Simulation summary

* GaP (P6_3mc), (10-10) inversion domain boundary with the Holt structure, with an in-plane translation away from the ideal structure: LDA on r2SCAN geometries (remark: not checked against measurements) fault energy per unit area 472 mJ/m²
* Al3Sc (Pm-3m), superlattice intrinsic stacking fault on (111), with a shift of 1/3[-1-12], under 2% tensile biaxial strain in the plane: LDA on r2SCAN geometries (remark: the same calculation in r2SCAN missed its lab check) fault energy per unit area 192 mJ/m²
* C (Fd-3m), (111) coherent twin boundary: HSE06 on r2SCAN geometries (remark: not checked against measurements) fault energy per unit area 134 mJ/m²
* I2 stacking fault on (0001) in a random wurtzite Al0.667Sc0.333N alloy, no solute enrichment or depletion: HSE06 on r2SCAN geometries (remark: the same calculation in r2SCAN missed its lab check; a relaxation didn't converge) stacking-fault energy γSF 534 mJ/m²